DFT results

crystal	space group	functional	remark	zone-center transverse-optic mode frequency ω_TO [cm-1]	expt.
pyrochlore Y2Ti2O7	#227	r2SCANh	the highest polar mode's	555	-
fluorite CdF2	Fm-3m	MS2	-	221	zone-centre TO phonon = 202 cm⁻¹ (fluorite, infrared-active F1u mode)
B1 PbS	-	vdW-DF2	negative for an imaginary frequency, though too near zero to be told from a real one	-18.9	zone-centre TO phonon = 65 cm⁻¹ (cubic)
Cs2SO4	#62	r2SCANh	the highest polar mode's	1155	-
nantokite (CuCl)	-	revTPSS	-	145	zone-centre TO phonon = 181 cm⁻¹ (single crystal)
InAs	-	SCAN	-	210	zone-centre TO phonon = 6.57 THz (cubic)
AlN	-	PBE	the highest polar mode's	648	zone-centre TO phonon = 673 cm⁻¹ (wurtzite, E1, low temperature, first-order Raman scattering)
NaCl-type AgF	-	BEEF-vdW	-	150	zone-centre TO phonon = 5.1 THz (NaCl structure)
rocksalt BaO	#225	PBEsol	-	77.3	zone-centre TO phonon = 132 cm⁻¹ (cubic)
rutile ZnF2	-	r2SCAN0	the highest polar mode's	398	-
NaCl-type YbTe	-	BLYP	-	91.6	zone-centre TO phonon = 98 cm⁻¹ (IR)
ZrSnS3	#62	r2SCAN+rVV10	the highest polar mode's	337	-
double perovskite Ba2MgWO6	-	r2SCAN+D4	the highest polar mode's	597	-
NaCl-type LaS	-	rVV10	-	251	-
rock-salt NaCl	Fm-3m	MS2	-	165	zone-centre TO phonon = 164 cm⁻¹ (300 K, reststrahlen frequency)
gamma-CuBr	-	optB86b-vdW	-	132	zone-centre TO phonon = 17.4 meV (γ)
YAG (Y3Al5O12)	-	r²SCAN	the highest polar mode's	796	-
zircon-type TbPO4	-	r2SCANh	the highest polar mode's	1073	-
B2 CsI	-	LAK	-	61.3	zone-centre TO phonon = 62.5 cm⁻¹ (infrared optical spectra)
rocksalt CaSe	-	SCAN	-	181	zone-centre TO phonon = 168 cm⁻¹
zincblende ZnS	#216	r2SCAN+D3	-	281	zone-centre TO phonon = 274 cm⁻¹ (cubic, 300 K)
orthorhombic K3SbS4	-	r2SCAN+D3	the highest polar mode's	376	-
rocksalt MnO	-	rev-vdW-DF2	the mean of the levels into which its lower symmetry splits it	156	zone-centre TO phonon = 270 cm⁻¹ (reflectance)
KPb2Cl5	#14	r2SCAN+D3	it relaxed far from the starting structure; the highest polar mode's	219	-
orthorhombic NdGaO3	-	HSEsol	the highest polar mode's	615	-
olivine-type LiNiPO4	-	RPBE	the highest polar mode's	1055	-
calcite-type FeBO3	-	PBEsol	the highest polar mode's	1173	-
β-MnS	#216	HSEsol	-	291	-
B1 KF	-	r²SCAN	-	193	zone-centre TO phonon = 190 cm⁻¹ (cubic)
ZrS3	P21/m	PBE0	the highest polar mode's	559	-
NaCl-type LiBr	-	r2SCAN+rVV10	-	176	zone-centre TO phonon = 170.9 cm⁻¹ (300 K)
rocksalt EuTe	#225	LDA	-	131	zone-centre TO phonon = 102.3 cm⁻¹ (IR measurements)